CaNa$_{2}$GeO$_{4}$ in P2$_{1}$2$_{1}$2
functional: DFT-r2SCAN
theoretical lowest direct bandgap: 3.82 eV